Calculated properties

| compound | system | functional | remark | result |
|---|---|---|---|---|
| amorphous form of InGaZnO4 | In atom (bonded to 6 O; 3.75 Å from the defect) at an O vacancy (charge 0; the missing O was bonded to 3 In and 1 Zn; nearest metals In at 1.3 Å, In at 2.1 Å, Zn at 2.2 Å, In at 2.9 Å and Ga at 3.0 Å) | r2SCAN | such values missed their lab check, which had only other elements; a learned potential made the glass | ¹¹⁵In NMR quadrupolar coupling parameter C_Q 229 MHz; η (EFG) 0.12 |
| amorphous In-Ga-Zn-O (In:Ga:Zn = 2:1:1) | In atom (bonded to 6 O at 2.11 to 2.46 Å), defect-free, quenched sample 7 | HSE06 on r²SCAN geometries | such values missed their lab check, which had only other elements; a learned potential made the glass | ¹¹⁵In NMR quadrupolar coupling parameter C_Q 175 MHz |